Calculated properties

r2SCAN+rVV10 predicts that cubic Ag3CuI4 (space group P-43m) has a net magnetization of 0.0 Bohr magnetons per atom.